Calculated properties

DD-r²SCANH with spin-orbit coupling gives HfSrRb2O4 (P2/c) a calculated E_g of 6.5 eV.

an optimally tuned hybrid predicts that Sc2Mg3Si3O12 (Pnma) has a calculated E_g of 8.4 eV.

hybrid DFT (HSE06) gives potassium borohydride (Fm-3m) a calculated E_g of 6.7 eV.

r²SCAN+rVV10 gives CdRb4Br6 (R-3c) a calculated E_g of 3.9 eV.

hybrid DFT (HSE06) gives SnOsK2H6 (Fm-3m) a calculated E_g of 1.7 eV.

DFT (r2SCAN) gives Lu2Mn3Fe (Ama2) a calculated E_g of 0.0 eV.

hybrid DFT (HSE06) gives PtLaP (P63/mmc) a calculated E_g of 0.0 eV.

an optimally tuned hybrid with spin-orbit coupling gives MoCa2SrO6 (R3) a calculated E_g of 4.7 eV.

hybrid DFT (HSE06) predicts that Hg4AgO4F (P-1) has a calculated E_g of 2.1 eV.

hybrid DFT (HSE06) predicts that Ac4N2S3 (C2/m) has a calculated E_g of 2.2 eV.

DFT (r2SCAN) predicts that Be3Ru2Co (P63/mmc) has a calculated E_g of 0.0 eV.

hybrid DFT (HSE06) predicts that α-calcium pentafluoroaluminate has a calculated E_g of 9.6 eV.

hybrid DFT (HSE06) gives Mg2Cu2AsP (P21/m) a calculated E_g of 0.3 eV.

hybrid DFT (HSE06) predicts that TiRuTe (F-43m) has a calculated E_g of 1.7 eV.

r²SCAN+rVV10 gives Cs2NaAcI6 (P21/c) a calculated E_g of 4.4 eV.

hybrid DFT (HSE06) predicts that CrOF (Pca21) has a calculated E_g of 4.1 eV.